Task: estimate the DFT (r2SCAN) result for Hf2ZrGa3Al6 (Fmmm) (-0.8% biaxial strain in the (001) plane).
Answer: DOS within ~0.4 eV of E$_{F}$ 0.290 states/eV per atom, E(ε) − E(0) 2.099 meV atom⁻¹ and mean in-plane stress (negative in compression) -2.513 GPa

Q: What does PBEsol+SOC give for Ti$_{2}$CoS$_{3}$ (P6$_{3}$22) (remark: not the ground state)?
A: The DOS within ~0.4 eV of E$_{F}$ is 1.007 states/eV per atom, the largest local spin magnetic moment μ$_{spin}$ is 1.657 μB and the maximum on-site orbital magnetic moment (absolute value) is 0.131 μB.

Task: estimate the hybrid DFT (HSE06) result for CdSc$_{2}$In (C2/m).
Answer: DOS within ~0.4 eV of E$_{F}$ 0.547 states/eV per atom

Task: estimate the HISS result for NbVAu2 (P4/mmm).
Answer: DOS within ~0.4 eV of E$_{F}$ 0.558 states/eV per atom, maximum phonon frequency at Γ (simulation cell) 225.2 cm⁻¹ and mixing enthalpy with respect to P4/mmm NbAu and P4/mmm VAu -0.122 meV atom⁻¹

Task: estimate the DFT (r2SCAN) result for La$_{2}$SnPbO$_{2}$ (P4mm) (remark: doubtful).
Answer: DOS within ~0.4 eV of E$_{F}$ 0.291 states/eV per atom

Task: estimate the HISS+SOC result for Sc$_{2}$HfInC (P4/mmm).
Answer: DOS within ~0.4 eV of E$_{F}$ 0.322 states/eV per atom

Q: What does DFT (r2SCAN) give for CaNiC (P4$_{2}$/mmc)?
A: The DOS within ~0.4 eV of E$_{F}$ is 0.395 states/eV per atom.

Task: estimate the DFT (r2SCAN) result for Ta2PdSi2 (Immm).
Answer: DOS within ~0.4 eV of E$_{F}$ 0.284 states/eV per atom and maximum phonon frequency at Γ (simulation cell) 503.9 cm⁻¹

Q: What does DFT (PBEsol) give for W$_{4}$Nb$_{3}$Mo (Cm)?
A: The DOS within ~0.4 eV of E$_{F}$ is 0.530 states/eV per atom, the G$_{H}$ is 110.3 GPa, the isotropic Young's modulus in the Voigt–Reuss–Hill (VRH) scheme is 290.4 GPa, the maximum phonon frequency at Γ (simulation cell) is 281.1 cm⁻¹, the mixing enthalpy with respect to P21/m WMo and P21/m WNb is -29.73 meV atom⁻¹ and the ν (Hill average) is 0.316.

Q: What does HSE03 give for Sc2Co5IrB4 (Cmmm)?
A: The DOS within ~0.4 eV of E$_{F}$ is 0.256 states/eV per atom.

Q: What does rSCAN give for RuCo$_{2}$NiSi$_{8}$ (P4/mmm) (biaxially strained by +1% in the (001) plane) (remark: doubtful)?
A: The DOS within ~0.4 eV of E$_{F}$ is 0.336 states/eV per atom.

Task: estimate the hybrid DFT (HSE06) result for Ta2Sn2S7Se (P3m1).
Answer: DOS within ~0.4 eV of E$_{F}$ 0.256 states/eV per atom

Task: estimate the r²SCAN+SOC result for L10 CrPt.
Answer: DOS within ~0.4 eV of E$_{F}$ 1.098 states/eV per atom, largest local spin magnetic moment μ$_{spin}$ 3.064 μB and maximum on-site orbital magnetic moment (absolute value) 0.045 μB
Measurements on CrPt (CuAuI type, P4/mmm) find an ordered moment of 2.24 μB (for Cr, 300 K, atomically ordered).

Q: What does r²SCAN+rVV10 give for Mn2PtNi9 (P-3m1)?
A: The DOS within ~0.4 eV of E$_{F}$ is 0.791 states/eV per atom, the spin polarisation near the Fermi level is -55.63 % and the largest local spin magnetic moment μ$_{spin}$ is 3.727 μB.

Task: estimate the N12 result for Mn$_{4}$Fe$_{2}$Si$_{3}$Ge$_{3}$ (Imm2).
Answer: DOS within ~0.4 eV of E$_{F}$ 0.604 states/eV per atom, spin polarisation near the Fermi level -11.02 % and largest local spin magnetic moment μ$_{spin}$ 1.862 μB

Task: estimate the WC result for W$_{3}$TaSi$_{8}$ (P4/mmm).
Answer: DOS within ~0.4 eV of E$_{F}$ 0.184 states/eV per atom

Task: estimate the r²SCAN+SOC result for Pt$_{2}$InF$_{8}$ (C2/m) (biaxially strained by +1% in the (010) plane).
Answer: DOS within ~0.4 eV of E$_{F}$ 0.218 states/eV per atom

Q: What does DFT (PBEsol) give for Ba$_{3}$Fe$_{2}$S$_{6}$ (I4/mmm) (remark: not the ground state)?
A: The DOS within ~0.4 eV of E$_{F}$ is 0.677 states/eV per atom, the spin polarisation near the Fermi level is -53.76 % and the largest local spin magnetic moment μ$_{spin}$ is 3.120 μB.

Task: estimate the PBEsol+SOC result for BaNi$_{2}$Pb$_{2}$O$_{7}$ (I4/mmm) (remark: not the ground state).
Answer: DOS within ~0.4 eV of E$_{F}$ 0.387 states/eV per atom, largest local spin magnetic moment μ$_{spin}$ 1.456 μB and maximum on-site orbital magnetic moment (absolute value) 0.177 μB

Task: estimate the DFT (PBEsol) result for Ti3RhMnCo (I4/mmm).
Answer: DOS within ~0.4 eV of E$_{F}$ 0.758 states/eV per atom, spin polarisation near the Fermi level 15.49 %, G$_{H}$ 76.62 GPa, isotropic Young's modulus in the Voigt–Reuss–Hill (VRH) scheme 204.0 GPa, maximum phonon frequency at Γ (simulation cell) 323.2 cm⁻¹ and largest local spin magnetic moment μ$_{spin}$ 0.610 μB

Q: What does DFT (LDA) give for Mg2CuPt3Zn6 (Imm2)?
A: The DOS within ~0.4 eV of E$_{F}$ is 0.322 states/eV per atom.

Q: What does mBEEF give for Hg$_{7}$S$_{5}$SeTe (R3m) (remark: doubtful)?
A: The DOS within ~0.4 eV of E$_{F}$ is 0.343 states/eV per atom.

Task: estimate the SCAN+rVV10 result for ordered In$_{0.5}$Al$_{0.5}$Se (I4/mcm).
Answer: DOS within ~0.4 eV of E$_{F}$ 0.111 states/eV per atom

Q: What does hybrid DFT (HSE06) give for TiRh (Cmmm)?
A: The DOS within ~0.4 eV of E$_{F}$ is 0.534 states/eV per atom.